First-principles data

| compound | symmetry | case | theory | work function [eV] |
|---|---|---|---|---|
| VWPd4 | P4/mmm | (110) surface, 7.7 Å film | r2SCAN meta-GGA | 4.57 |
| NbTa2AsP2 | - | film with its surfaces parallel to the (010) planes, approximately 15 Å in thickness, {10-10}-oriented in the parent hexagonal frame, molybdenum in place of the outermost tantalum | HSE06 hybrid DFT | 4.46 |
| Ir2HfSc2 (11-20) | P-3m1 | 6.7 Å thick film | optB88-vdW | 4.02 |
| Al5Ni2Rh2Ir (110) | P4/mmm | 4.2 Å thick film | DFT (PBEsol) | 4.87 |